First-principles data

crystal  case  theory  remark  result
gaseous IrMe2⁻  singlet, anion of: dimethyliridium  B2GP-PLYP-D3(BJ)//ωB97X-D3(BJ)  a ground state's spin is unsure  electronic energy difference (triplet minus singlet) 0.48 eV
gaseous Ru(OH)3⁻  singlet, anion of: trihydroxoruthenium  ωB97M-V//ωB97X-D3(BJ)  a ground state's spin is unsure  electronic energy difference (triplet minus singlet) 0.01 eV; relative electronic energy of the quintet (singlet = 0) 0.25 eV